DFT results

[DFT (LDA)] USiSe (space group I4/mmm), (100) surface, thickness t = 7.7 Å: electron work function = 4.21 eV
[DFT-HSE06] Au4In2SnSb (space group I4/mmm), (100) surface, thickness t = 14.0 Å: electron work function = 4.27 eV
[vdW-DF-C09] Ta2Pt (space group I4/mmm), (110) surface, thickness t = 9.9 Å: electron work function = 4.12 eV
[DFT-PBEsol] Sc3SbSe2 (space group C2/c), (010) surface, thickness t = 5.9 Å: electron work function = 3.87 eV
[HISS] Fe2Pt2Pd5 (space group C2/m), (001) surface, thickness t = 7.8 Å (remark: doubtful): electron work function = 4.22 eV
[DFT-r2SCAN] NiCu5 (space group P-3m1), (10-10) surface, thickness t = 6.5 Å: electron work function = 4.52 eV
[r²SCAN+D3(BJ)-ATM] ScCu2Si (space group Cmcm), (001) surface, thickness t = 9.5 Å: electron work function = 3.96 eV
[DFT-r2SCAN] Ni2CuAl5 (space group R3m), (11-20) surface, thickness t = 5.6 Å: electron work function = 4.34 eV